Crystal & System & Functional & Remark & Average initial-state O 1s BE shift vs. the same atoms in the defect-free cell [eV] \\
\hline
amorphous phase of InGaZnO4 (3 K/ps quench) & 20 O atoms (those within 4 Å of the defect) at an O vacancy holding one H (charge +1; as H on metal; the missing O was bonded to 2 Ga and 1 Zn; nearest metals Ga at 1.8 Å, Ga at 2.0 Å, Zn at 2.7 Å, Zn at 2.9 Å and Zn at 3.2 Å) & r2SCAN meta-GGA & not checked against measurements; a learned potential made the glass; without the cell's charged background, about 0.2 eV higher per unit of positive charge & 0.06 \\